DFT results

DFT-r2SCAN predicts that ordered Cd0.2Mg0.8S0.2Se0.8 (space group #44) has a ΔE_f of -1.36 eV per atom.
DFT-r2SCAN gives Cd5SSe2Te2 (space group R3m) a ΔE_f of -0.54 eV per atom.
DFT-PBEsol gives ordered Ba0.875Sr0.125Si2 (space group #6) a ΔE_f of -0.40 eV per atom.
DFT-PBEsol gives ordered Zr0.5Hf0.5Ru (space group #225) a ΔE_f of -0.70 eV per atom.
RPA@r2SCAN gives VB3 (space group #166) a ΔE_f of -0.35 eV per atom.
DFT-r2SCAN predicts that Zr2RuIn (space group #123) has a ΔE_f of -0.49 eV per atom.
DFT-r2SCAN gives Ba3Lu2Se6 (space group #139) a ΔE_f of -2.20 eV per atom.
DFT-r2SCAN predicts that TiRhAs (space group #216) has a ΔE_f of -1.02 eV per atom.
DFT-PBEsol gives TaMoAs2 (space group #44) a ΔE_f of -0.42 eV per atom.
vdW-DF-C09 gives Cd4S3Se (space group I4/mmm) a ΔE_f of -0.71 eV per atom.
DFT-PBEsol predicts that Rb2InBi (space group Cmcm) has a ΔE_f of -0.19 eV per atom.
optB88-vdW gives LuGeS (space group #129) a ΔE_f of -1.41 eV per atom.
DFT-PBEsol gives Ti3MoWAl (space group #139) a ΔE_f of -0.20 eV per atom.
r2SCAN-L predicts that Ca2Pd2Cd (space group #71) has a ΔE_f of -0.65 eV per atom.
DFT (LDA) predicts that ordered In0.6Ga0.4P (space group #44) (remark: doubtful: it includes the strain energy of another functional's geometry) has a ΔE_f of -0.28 eV per atom.
DFT-HSE06 gives LaInOTe2 (space group Aem2) a ΔE_f of -1.73 eV per atom.
DFT-HSE06 gives Cs2Ag2HfS4 (space group #21) a ΔE_f of -1.19 eV per atom.
BLYP gives Zn2HfO4 (space group #74) a ΔE_f of -2.41 eV per atom.
RPA@r2SCAN gives Ca2PtH4 (space group #139) a ΔE_f of -0.64 eV per atom.
WC gives NaLuAs2O7 (space group #5) a ΔE_f of -1.93 eV per atom.
DFT-r2SCAN gives ordered Zn0.5Hg0.5Sn0.5Ge0.5P2 (space group #82) a ΔE_f of -0.14 eV per atom.
DFT (LDA) gives Ca3SnTe4 (space group Pm-3m) a ΔE_f of -1.33 eV per atom.
DFT-r2SCAN gives PdPtNi2GeSi (space group P4mm) a ΔE_f of -0.54 eV per atom.
rVV10 predicts that ordered Hf0.5Zr0.25Ti0.25Se2 (space group #156) has a ΔE_f of -1.22 eV per atom.